First-principles data

isolated Ag adatom on Ni(111) under 1.5% biaxial tensile strain | transition-state theory on r²SCAN+rVV10 with RPBE's prefactor (remark: not checked against measurements; only a scale, as the barrier is under 3 kT) | jump rate per path along the easiest diffusion direction at 25 °C: 9e+10 s⁻¹ | jump rate per path along the easiest diffusion direction at 100 °C: 1.5e+11 s⁻¹ | jump rate per path along the easiest diffusion direction at 250 °C: 2.6e+11 s⁻¹ | jump rate per path along the easiest diffusion direction at 400 °C: 3.5e+11 s⁻¹
polar orthorhombic (Pca21) ZrO2 with Sc on 6.25% of the cation sites and H on 3.12% of the anion sites, stress-free, one quasi-random Zr30Sc2O62H2 cell, lowest unconstrained path found for polarization reversal in 32 formula units | DFT (r2SCAN) (remark: not checked against measurements; its saddle is one of uniform reversal) | ferroelectric switching energy barrier: 39.5 meV per formula unit